Calculated properties

orthorhombic Al2ScYN4 (space group #47)
functional: DFT (LDA)
directionally averaged hole effective mass (harmonic mean): 0.303 m_e
maximum phonon frequency at Γ (simulation cell): 736.5 1/cm

NiAs-type CrTe (space group P63/mmc)
functional: revPBE
DOS near EF (about ±0.2 eV): 0.609 states/eV per atom
spin polarization ratio near the Fermi energy: 36.93 %
maximum site-projected spin moment: 3.722 Bohr magnetons
measured: ordered moment 2.45 μB (NiAs type, for Cr)

ordered CrOBr0.75Cl0.25, two-dimensional (2D) nanosheet
functional: PBE+U
remark: doubtful
IP: 6.15 eV

rock-salt HfN (space group Fm-3m), (001) surface, 11.3 Å film
functional: PET-OMat-S (machine-learned potential)
E_surf: 1.15 J/m^2